First-principles data

orthorhombic ordered Mg0.5Zn0.5O(100) surface (space group Pmn2_1, #31), 6.6 Å slab
functional: MACE-MPA-0 (machine-learned potential)
surface energy: 1.12 J/m²